{"compound": "rock-salt potassium bromide", "space_group": "Fm-3m", "method": "PET-MAD, harmonic, on a structure that the potential relaxed and DFT didn't", "TO phonon at Γ [cm⁻¹]": 115, "expt.": "zone-centre TO phonon 114 cm⁻¹"}
{"compound": "delafossite CuGaO2", "space_group": "R-3m", "method": "GGA-PBE", "remark": "the highest polar mode's", "TO phonon at Γ [cm⁻¹]": 586}
{"compound": "orthorhombic tetrapotassium hexaniobate (K4Nb6O17)", "space_group": "Pna21", "method": "BLYP", "remark": "the highest polar mode's", "TO phonon at Γ [cm⁻¹]": 870}
{"compound": "rock-salt YbS", "space_group": "Fm-3m", "method": "r2SCANh", "TO phonon at Γ [cm⁻¹]": 201, "expt.": "zone-centre TO phonon 203 cm⁻¹ (77 K, IR)"}
{"compound": "YAG (yttrium aluminum garnet)", "space_group": "Ia-3d", "method": "GGA-PBE", "remark": "the highest polar mode's", "TO phonon at Γ [cm⁻¹]": 755}
{"compound": "epsilon-FeSi", "space_group": "P213", "method": "r2SCAN+D3", "remark": "the highest polar mode's", "TO phonon at Γ [cm⁻¹]": 496}
{"compound": "table salt (NaCl)", "method": "r2SCAN+rVV10", "TO phonon at Γ [cm⁻¹]": 184, "expt.": "zone-centre TO phonon 165 cm⁻¹ (table mostly at 300 K)"}
{"compound": "pretulite (scandium orthophosphate)", "method": "BLYP", "remark": "the highest polar mode's", "TO phonon at Γ [cm⁻¹]": 999}
{"compound": "fluorite cadmium(II) fluoride", "space_group": "Fm-3m", "method": "B3LYP", "TO phonon at Γ [cm⁻¹]": 197, "expt.": "zone-centre TO phonon 206 cm⁻¹ (fluorite, 298 K)"}
{"compound": "α-KHF2", "space_group": "I4/mcm", "method": "r2SCAN+rVV10", "remark": "the highest polar mode's", "TO phonon at Γ [cm⁻¹]": 1377}
{"compound": "alpha-chromium(III) oxide", "method": "r2SCAN+D3", "remark": "the highest polar mode's", "TO phonon at Γ [cm⁻¹]": 623}
{"compound": "rock-salt MnO", "space_group": "Fm-3m", "method": "BLYP", "TO phonon at Γ [cm⁻¹]": 141, "expt.": "zone-centre TO phonon 262 cm⁻¹ (rocksalt, 298 K, IR reflectance)"}
{"compound": "monoclinic Li3NiCoMnO6", "space_group": "C2", "method": "B3LYP", "remark": "the highest polar mode's", "TO phonon at Γ [cm⁻¹]": 617}
{"compound": "cubic BaZrO3", "space_group": "Pm-3m", "method": "BLYP", "remark": "the highest polar mode's", "TO phonon at Γ [cm⁻¹]": 456}
{"compound": "rock-salt indium monotelluride", "method": "vdW-DF-cx", "TO phonon at Γ [cm⁻¹]": 91.5}
{"compound": "monoclinic sodium trititanate (Na2Ti3O7)", "space_group": "P21/m", "method": "r²SCAN", "remark": "the highest polar mode's", "TO phonon at Γ [cm⁻¹]": 910}